With r²SCAN-D4/SMD//B3LYP-D4, we obtain for the aqueous cleavage of the Ga-O bond of Ga(OH)2(H2O)-OGa(OH)2(H2O) (a cluster model of Ga2O3) by HBr (3 further explicit waters, etchant at 1 mol/L, its parts already together, a path on which the metal first binds the new group) (remark: this method missed its lab check; includes the metal's uptake of water; the metal may hold too few waters; forms with a further bridge, which can be much lower, were left out) a Gibbs energy of the reactant complex relative to the separated reactants (25 °C) of -40.4 kJ/mol and a Gibbs energy of the first transition state relative to the separated reactants (Ga-Br forms and H transfer, 25 °C) of -32.0 kJ/mol.
With PBE0-D3(BJ)/SMD//B3LYP-D4, we obtain for Sn-O bond breaking by OH⁻(aq) in SnO2 modeled as a Sn(OH)3-OSn(OH)3 cluster (microsolvated by 4 additional H2O, c(etchant) = 1 mol/L, bond hydrolysis) (remark: this method missed its lab check; includes the metal's uptake of water; the metal may hold too few waters; forms with a further bridge, which can be much lower, were left out) a Gibbs energy of the reactant complex relative to the separated reactants (25 °C) of -133.6 kJ/mol, a Gibbs energy of the transition state relative to the separated reactants (Sn-O breaks, 25 °C) of -92.1 kJ/mol and a Gibbs energy of the product complex relative to the separated reactants (25 °C) of -113.9 kJ/mol.
Calculations on the aqueous cleavage of the Cd-Te bond of Cd(OH)(H2O)2-TeH (a cluster model of CdTe) by HBr (3 further explicit waters, etchant at 1 mol/L, its parts already together, a path on which the metal first binds the new group) with ωB97M-V/SMD//B3LYP-D4 (remark: this method missed its lab check; a structure keeps a stray imaginary mode; includes the metal's uptake of water; the metal may hold too few waters) yield a Gibbs energy of the reactant complex relative to the separated reactants (25 °C) of -74.6 kJ/mol, a Gibbs energy of the first transition state relative to the separated reactants (Cd-Br forms, 25 °C) of -61.6 kJ/mol, a Gibbs energy of the intermediate relative to the separated reactants (with the bond whole and a new group other than water on the metal, 25 °C) of -91.4 kJ/mol, a Gibbs energy of the second transition state relative to the separated reactants (Cd-O forms and Cd-Te breaks, 25 °C) of -42.6 kJ/mol and a Gibbs energy of the product complex relative to the separated reactants (25 °C) of -51.2 kJ/mol.
Calculations on the aqueous oxidation of the Ge-Ge bond of Ge(OGeH3)3-GeH3 (a cluster model of germanium under its native oxide) by HO2⁻ (3 further explicit waters, etchant at 1 mol/L, multistep oxidation) with LC-ωPBE-D3(BJ)/SMD//B3LYP-D4 (remark: this method missed its lab check) yield a Gibbs energy of the reactant complex relative to the separated reactants (25 °C) of 16.4 kJ/mol, a Gibbs energy of the first transition state relative to the separated reactants (Ge-O forms, 25 °C) of 27.0 kJ/mol, a Gibbs energy of the intermediate relative to the separated reactants (adduct, 25 °C) of 13.5 kJ/mol, a Gibbs energy of the second transition state relative to the separated reactants (Ge-O forms, Ge-Ge breaks and O-O breaks, 25 °C) of 106.5 kJ/mol and a Gibbs energy of the product complex relative to the separated reactants (25 °C) of -358.0 kJ/mol.
Calculations on the aqueous cleavage of the Sn-O bond of Sn(OH)3-OSn(OH)2CH3 (a cluster model of a tin-oxo resist) by HCl (3 further explicit waters, etchant at 1 mol/L, its parts already together, a path on which the metal first binds the new group) with LC-ωPBE-D3(BJ)/SMD//B3LYP-D4 (remark: this method missed its lab check; includes the metal's uptake of water; the metal may hold too few waters; forms with a further bridge, which can be much lower, were left out) yield a Gibbs energy of the reactant complex relative to the separated reactants (25 °C) of -67.9 kJ/mol and a Gibbs energy of the first transition state relative to the separated reactants (Sn-Cl forms, 25 °C) of -33.7 kJ/mol.
With DLPNO-CCSD(T)/CBS//B3LYP-D4 plus ωB97M-V/SMD solvation, we obtain for the aqueous cleavage of the Si-C bond of SiF3-CH2OH (a cluster model of a low-k film, as made or after a plasma) by F⁻ (3 further explicit waters, etchant at 1 mol/L, associative path) (remark: this method missed its lab check) a Gibbs energy of the reactant complex relative to the separated reactants (25 °C) of 31.3 kJ/mol, a Gibbs energy of the first intermediate relative to the separated reactants (adduct, 25 °C) of -27.8 kJ/mol, a Gibbs energy of the second transition state relative to the separated reactants (Si-O forms, 25 °C) of -2.8 kJ/mol, a Gibbs energy of the second intermediate relative to the separated reactants (adduct, 25 °C) of -2.9 kJ/mol, a Gibbs energy of the third transition state relative to the separated reactants (Si-C breaks and H transfer, 25 °C) of 105.7 kJ/mol and a Gibbs energy of the product complex relative to the separated reactants (25 °C) of -137.5 kJ/mol.
Calculations on the aqueous cleavage of the Sn-O bond of Sn(OH)2F-OSn(OH)3 (a cluster model of SnO2) by HF with H3O⁺ (3 further explicit waters, etchant at 1 mol/L, its parts already together, a path on which the metal first binds the new group) with r²SCAN-D4/SMD//B3LYP-D4 (remark: this method missed its lab check; includes the metal's uptake of water; the metal may hold too few waters; forms with a further bridge, which can be much lower, were left out) yield a Gibbs energy of the reactant complex relative to the separated reactants (25 °C) of -139.0 kJ/mol.
Calculations on cleavage of the Si–O bond in Si(OSiH3)(CH3)2-OSiH3, a molecular model of low-k organosilicate glass, by the F⁻ ion in water (with 3 extra explicit water molecules and 1 M etchant, via an associative route) with ωB97M-V/SMD//B3LYP-D4 (remark: this method missed its lab check) yield a Gibbs energy of the reactant complex relative to the separated reactants (25 °C) of 39.1 kJ/mol, a Gibbs energy of the intermediate relative to the separated reactants (adduct, 25 °C) of 64.0 kJ/mol, a Gibbs energy of the second transition state relative to the separated reactants (Si-O breaks, 25 °C) of 82.4 kJ/mol and a Gibbs energy of the product complex relative to the separated reactants (25 °C) of 57.2 kJ/mol.